First-principles data

ordered Hf0.25Zr0.75P (#156) by PET-OMat-S (machine-learned potential) -> ΘD (elastic) 439.5 K
ordered SrSe0.25Te0.75 (#65), constrained to the Ca4SeTe3 lattice by r²SCAN -> ΘD (elastic) 255.3 K
TaAu3 (I4/mmm) by HSE -> ΘD (elastic) 220.0 K
ordered PbS0.5Te0.5 (#12) by GGA-PBEsol -> ΘD (elastic) 196.6 K
CrCu3 (I4/mmm) by PET-OMat-S (machine-learned potential) -> ΘD (elastic) 356.4 K
CuNCO (#8) by rVV10 -> ΘD (elastic) 188.4 K
SrNi2Ga2 (#70) by MACE-MPA-0 (machine-learned potential) -> ΘD (elastic) 200.3 K
BaAl2Ga2O7 (P63/m), at 4.5 GPa by HSE -> ΘD (elastic) 584.5 K